Calculated properties

r²SCAN+rVV10 run on (0001) surface of β-Si3N4 terminated by NH2 (6.0 nm⁻²) and NH (6.0 nm⁻²), etch step (*N)2SiF2 + HF(g) + MeOH(g) → (*N)SiF3 + *NH + CH3OH(g) (HF breaking the Si-N back bond, with MeOH as the proton's relay; once the site has reacted with 1 HF; the site also has a dative bond to *NH2), periodic slab with a lateral area of 1.50 nm² (remark: this method missed its lab check on barriers; a lower path may exist) finished: ETS (relative to separated reactants) = -0.27 eV, Ea,rev (from adsorbed products) = 1.00 eV
r²SCAN+rVV10 run on amorphous HfO2 with 6.7 OH/nm², reaction HfCp(NMe2)3 → HfCp(NMe2)3* (between the inhibitors; HfCp(NMe2)3 = (cyclopentadienyl)tris(dimethylamido)hafnium) at a full inhibitor layer of 1,3-dimethylimidazol-2-ylidene (bound by IMe + H* → C5H9N2*; 0.8 per nm²), lateral cell area: 1.19 nm² (remark: not checked against measurements; one patch of a glass that a learned potential made; the top may be a constrained point on the way into the layer) finished: apparent activation energy relative to the separated reactants = -1.00 eV, activation energy Ea referenced to the adsorbed state = 0.37 eV
PBE0-D3(BJ) on r²SCAN+rVV10 geometries run on amorphous MgSiO3, reaction Si-O + H2O → Si-OH + H-O of one molecule with one Si-O bond, at one 1.55 Å bond picked for a low transition state, with the attacked Si bonded to 4 O, and the leaving O to 1 Si and 1 Mg at an angle of 151° to the bond (remark: barely checked against measurements; a learned potential made the glass; other bonds change too; probably about 0.2 eV too low, to judge by coupled cluster on molecules; the search is unsure in glasses with a metal; the attacked bond doesn't fully break) finished: relative TS energy ΔETS (w.r.t. the gas-phase reactant and guest-free glass) = -0.01 eV
ωB97M-V//r²SCAN+rVV10 run on amorphous Ta2O5 with 4.7 OH/nm², reaction O-H* + HfCl4 → O-HfCl3* + HCl at a full inhibitor layer of (dimethylamino)trimethylsilane (bound by SiMe3(NMe2) + H* → SiC3H9* + C2H7N; 3.9 per nm²), lateral cell area: 1.27 nm² (remark: not checked against measurements; a higher saddle may lie on the way; an unconfirmed saddle; one patch of a glass that a learned potential made; the slab has a lower form) finished: apparent activation energy relative to the separated reactants = 2.15 eV, activation energy Ea referenced to the adsorbed state = 2.63 eV, shift of the transition-state energy by the inhibitor, inhibited less uninhibited surface, each at its best site = 3.53 eV
rev-vdW-DF2//r²SCAN+rVV10 run on clean W(110) surface, reaction [C2H5O]* + Mo(NtBu)2(NMe2)2 → NMe2* + [C2H5O]Mo(NtBu)2(NMe2) (Mo(NtBu)2(NMe2)2 = bis(tert-butylimido)bis(dimethylamido)molybdenum) at a full inhibitor layer of ethanol (bound by EtOH → C2H5O* + ½ H2; 6.7 per nm²), lateral cell area: 1.48 nm² (remark: not checked against measurements; a higher saddle may lie on the way; an inhibitor lifts off the surface, over an unknown barrier; from a constrained structure, not a true saddle) finished: apparent activation energy relative to the separated reactants = 2.19 eV, activation energy Ea referenced to the adsorbed state = 2.90 eV
optB88-vdW//r²SCAN+rVV10 run on amorphous SiO2 with 4.1 OH/nm², reaction O-H* + RuO4 → O-RuO3(OH)* at a full inhibitor layer of methanesulfonic acid (bound by MeSO3H + OH* → CH3SO3* + H2O; 3.4 per nm²), lateral cell area: 1.45 nm² (remark: not checked against measurements; one patch of a glass that a learned potential made; the slab has a lower form) finished: apparent activation energy relative to the separated reactants = 1.36 eV, activation energy Ea referenced to the adsorbed state = 1.95 eV, shift of the transition-state energy by the inhibitor, inhibited less uninhibited surface, each at its best site = 0.83 eV, final-state energy with products adsorbed, relative to reactants at infinite separation = 1.29 eV
ωB97M-V//r²SCAN+rVV10 run on hydroxylated monoclinic ZrO2 (-111) surface with a bridging OH density of 4.5 nm⁻², reaction O-H* + Hf(NMe2)4 → O-Hf(NMe2)3* + HNMe2 (Hf(NMe2)4 = tetrakis(dimethylamido)hafnium) at a full inhibitor layer of bis(dimethylamino)dimethylsilane (bound by SiMe2(NMe2)2 + H* → SiC4H12N* + C2H7N; 2.3 per nm²), less one molecule per cell,, lateral cell area: 1.33 nm² (remark: not checked against measurements) finished: apparent activation energy relative to the separated reactants = -1.77 eV, activation energy Ea referenced to the adsorbed state = 0.52 eV, shift of the transition-state energy by the inhibitor, inhibited less uninhibited surface, each at its best site = 0.87 eV, final-state energy with products adsorbed, relative to reactants at infinite separation = -2.48 eV, reaction energy to the fully separated products, referenced to the separated reactants = -2.82 eV
r²SCAN+rVV10 run on clean Cu(111) surface, reaction [I]* + Hf(NMe2)4 → NMe2* + [I]Hf(NMe2)3 (Hf(NMe2)4 = tetrakis(dimethylamido)hafnium) at a full inhibitor layer of iodoethane (bound by EtI → C2H5* + I*; 2.7 per nm²), less one molecule per cell,, lateral cell area: 1.48 nm² (remark: not checked against measurements) finished: apparent activation energy relative to the separated reactants = 0.14 eV, activation energy Ea referenced to the adsorbed state = 1.24 eV, final-state energy with products adsorbed, relative to reactants at infinite separation = -0.32 eV, reaction energy to the fully separated products, referenced to the separated reactants = 0.61 eV
r²SCAN+rVV10 run on TiN (100), bare, reaction [CH3O]* + Ru(dmbd)(CO)3 → [CH3O]Ru(dmbd)(CO)2* + CO (Ru(dmbd)(CO)3 = tricarbonyl(2,3-dimethylbutadiene)ruthenium) at a full inhibitor layer of trimethoxy(propyl)silane (bound by Si(nPr)(OMe)3 → SiC5H13O2* + CH3O*; 1.7 per nm²), lateral cell area: 1.78 nm² (remark: not checked against measurements) finished: apparent activation energy relative to the separated reactants = 1.83 eV, final-state energy with products adsorbed, relative to reactants at infinite separation = 1.03 eV, reaction energy to the fully separated products, referenced to the separated reactants = 1.06 eV
rev-vdW-DF2//r²SCAN+rVV10 run on clean Mo(110) surface, reaction Mo(PhEt)2 → Mo(PhEt)* + PhEt* (Mo(PhEt)2 = bis(ethylbenzene)molybdenum) at a full inhibitor layer of butylphosphonic acid (bound by BuPO3H2 → PC4H10O3* + ½ H2; 5.9 per nm²), less one molecule per cell,, lateral cell area: 1.54 nm² (remark: not checked against measurements; a structure isn't fully relaxed; a surface atom is drawn up, over an unknown barrier; from a constrained structure, not a true saddle; its electronic state is in doubt; the inhibitors move aside, over an unknown barrier; the reference layer relaxed to a lower form) finished: apparent activation energy relative to the separated reactants = 8.57 eV, activation energy Ea referenced to the adsorbed state = 9.02 eV, shift of the transition-state energy by the inhibitor, inhibited less uninhibited surface, each at its best site = 11.47 eV
rev-vdW-DF2//r²SCAN+rVV10 run on amorphous TiO2 with 4.1 OH/nm², reaction O-[C5H13O2Si]* + HfCl4 → O-HfCl3* + [C5H13O2Si]Cl* at a full inhibitor layer of trimethoxy(propyl)silane (bound by Si(nPr)(OMe)3 + H* → SiC5H13O2* + CH4O; 2.0 per nm²), lateral cell area: 1.46 nm² (remark: not checked against measurements; one patch of a glass that a learned potential made; the top may be a constrained point on the way into the layer) finished: apparent activation energy relative to the separated reactants = -0.41 eV
HSE06-D3(BJ)//r²SCAN+rVV10 run on a-WO3 surface (4.1 OH nm⁻²) representing the native oxide of tungsten, reaction O-H* + Hf(NMe2)4 → O-Hf(NMe2)3* + HNMe2 (Hf(NMe2)4 = tetrakis(dimethylamido)hafnium) at a full inhibitor layer of (dimethylamino)trimethylsilane (bound by SiMe3(NMe2) + H* → SiC3H9* + C2H7N; 2.7 per nm²), less one molecule per cell,, lateral cell area: 1.46 nm² (remark: not checked against measurements; its electronic state is in doubt; may be too low, as electrons probably enter the slab's coarsely sampled conduction band; one patch of a glass that a learned potential made; the top may be a constrained point on the way into the layer) finished: apparent activation energy relative to the separated reactants = 0.68 eV, shift of the transition-state energy by the inhibitor, inhibited less uninhibited surface, each at its best site = 1.93 eV